Calculated properties

According to r²SCAN+rVV10, the band of the antisymmetric deformation of CH3 bonded to O (4 modes per cell) at the reacting site after the step O-Hf(OMe)3* + H2O → O-Hf(OH)(OMe)2* + MeOH (earlier: Hf(OMe)4 monomer binds at O-H and loses OMe as MeOH) on (101) surface of α-cristobalite SiO2 with 4.9 Q³ silanols/nm² (1.6 nm² cell) (remark: not checked against measurements; the product may have lower forms) has an IR intensity per cell with the field normal to the surface of 7.6 km/mol.